First-principles data

## an O vacancy with added 2 H near the interface of amorphous HfO2 on amorphous SiO2, 2.7 Å into the amorphous HfO2 from interface 1
HSE06 results
remark: one site in one model; shallow levels aren't counted; the passivant doesn't stay bonded at the defect
stable charge state at the VBM of amorphous HfO2: 4 e
stable charge state with the Fermi level at the conduction band minimum of a-HfO2: -2 e